Calculated properties

Q: What does PBEsol on r²SCAN geometries give for Sn solute in NiSi2 (Fm-3m) (element-rich limits at μi = μi(pure element) or where a vacancy formation energy reaches zero, other compounds neglected) (remark: not checked against measurements)?
A: The equilibrium activation energy for diffusion by the interstitial mechanism, relative to its most stable site (Ni-rich limit) is 6.31 eV and the equilibrium activation energy for diffusion by the interstitial mechanism, relative to its most stable site (Si-rich limit) is 5.63 eV.

Task: estimate the r²SCAN result for dissolved Pt in Nb2N (P-31m) (rich limits set by the pure elements or spontaneous vacancies, ignoring other compounds) (remark: not checked against measurements; a lower, disordered structure isn't counted; this route is in doubt).
Answer: equilibrium activation energy for diffusion by the interstitial mechanism, relative to its most stable site (Nb-rich limit) 4.03 eV and equilibrium activation energy for diffusion by the interstitial mechanism, relative to its most stable site (N-rich limit) 5.61 eV

Q: What does r²SCAN give for dissolved Rh in TiB2 (P6/mmm) (rich limits set by the pure elements or spontaneous vacancies, ignoring other compounds) (remark: not checked against measurements; may not be converged with the cell's size; this route is in doubt)?
A: The equilibrium activation energy for diffusion by the interstitial mechanism, relative to its most stable site (Ti-rich limit) is 6.28 eV and the equilibrium activation energy for diffusion by the interstitial mechanism, relative to its most stable site (B-rich limit) is 9.09 eV.

Task: estimate the RPBE on r²SCAN geometries result for Rh solute in HfC (Fm-3m) (element-rich limits at μi = μi(pure element) or where a vacancy formation energy reaches zero, other compounds neglected) (remark: not checked against measurements).
Answer: equilibrium activation energy for diffusion by the interstitial mechanism, relative to its most stable site (Hf-rich limit) 5.11 eV and equilibrium activation energy for diffusion by the interstitial mechanism, relative to its most stable site (C-rich limit) 6.23 eV

Task: estimate the RPBE on r²SCAN geometries result for V solute in ZrB2 (P6/mmm) (element-rich limits at μi = μi(pure element) or where a vacancy formation energy reaches zero, other compounds neglected) (remark: not checked against measurements; may not be converged with the cell's size; this route is in doubt).
Answer: equilibrium activation energy for diffusion by the interstitial mechanism, relative to its most stable site (Zr-rich limit) 9.11 eV and equilibrium activation energy for diffusion by the interstitial mechanism, relative to its most stable site (B-rich limit) 12.10 eV

Q: What does r²SCAN give for W solute in Pd2Si (P-62m) (element-rich limits at μi = μi(pure element) or where a vacancy formation energy reaches zero, other compounds neglected) (remark: not checked against measurements; a lower, disordered structure isn't counted; this route is in doubt)?
A: The equilibrium activation energy for diffusion by the interstitial mechanism, relative to its most stable site (Pd-rich limit) is 3.23 eV and the equilibrium activation energy for diffusion by the interstitial mechanism, relative to its most stable site (Si-rich limit) is 3.45 eV.

Q: What does RPBE on r²SCAN geometries give for Ge solute in Nb4N3 (I4/mmm) (element-rich limits at μi = μi(pure element) or where a vacancy formation energy reaches zero, other compounds neglected) (remark: not checked against measurements; this route is in doubt)?
A: The equilibrium activation energy for diffusion by the interstitial mechanism, relative to its most stable site (Nb-rich limit) is 4.68 eV and the equilibrium activation energy for diffusion by the interstitial mechanism, relative to its most stable site (N-rich limit) is 6.05 eV.

Task: estimate the optB86b-vdW on r²SCAN geometries result for Li solute in RuSi (Pm-3m) (element-rich limits at μi = μi(pure element) or where a vacancy formation energy reaches zero, other compounds neglected) (remark: not checked against measurements).
Answer: equilibrium activation energy for diffusion by the interstitial mechanism, relative to its most stable site (Ru-rich limit) 6.46 eV and equilibrium activation energy for diffusion by the interstitial mechanism, relative to its most stable site (Si-rich limit) 5.86 eV

Q: What does optB86b-vdW on r²SCAN geometries give for Zr solute in Ta4N5 (I4/m) (element-rich limits at μi = μi(pure element) or where a vacancy formation energy reaches zero, other compounds neglected) (remark: not checked against measurements)?
A: The equilibrium activation energy for diffusion by the interstitial mechanism, relative to its most stable site (Ta-rich limit) is 5.81 eV and the equilibrium activation energy for diffusion by the interstitial mechanism, relative to its most stable site (N-rich limit) is 8.37 eV.

Task: estimate the r²SCAN result for Ni solute in VN (P-6m2) (element-rich limits at μi = μi(pure element) or where a vacancy formation energy reaches zero, other compounds neglected) (remark: not checked against measurements).
Answer: equilibrium activation energy for diffusion by the interstitial mechanism, relative to its most stable site (V-rich limit) 6.18 eV and equilibrium activation energy for diffusion by the interstitial mechanism, relative to its most stable site (N-rich limit) 8.89 eV

Task: estimate the optB86b-vdW on r²SCAN geometries result for Re solute in IrSi (Pnma) (element-rich limits at μi = μi(pure element) or where a vacancy formation energy reaches zero, other compounds neglected) (remark: not checked against measurements).
Answer: equilibrium activation energy for diffusion by the interstitial mechanism, relative to its most stable site (Ir-rich limit) 3.56 eV and equilibrium activation energy for diffusion by the interstitial mechanism, relative to its most stable site (Si-rich limit) 4.85 eV

Task: estimate the RPBE on r²SCAN geometries result for dissolved Be in TiN (Fm-3m) (rich limits set by the pure elements or spontaneous vacancies, ignoring other compounds) (remark: not checked against measurements).
Answer: equilibrium activation energy for diffusion by the interstitial mechanism, relative to its most stable site (Ti-rich limit) 4.11 eV and equilibrium activation energy for diffusion by the interstitial mechanism, relative to its most stable site (N-rich limit) 5.87 eV